HSE06 ΔSCF on r2SCAN+rVV10 geometries gives a Zr atom (in C6H18N3Zr; bonded to 3 N, and to 2 O of the surface) of the adsorbed product of the step O-H* + Zr(NMe2)4 → O-Zr(NMe2)3* + HNMe2 on hydroxylated m-ZrO2(-111) slab with 4.5 bridge-bonded OH per nm² of surface (coverage = 0.75/nm2) (remark: not checked against measurements; the product may have lower forms; less sure for a transition metal in a compound) a core-level Zr 3d5/2 binding-energy shift (relative to Zr bonded to 4 N in gaseous Zr(NMe2)4) of 0.04 eV.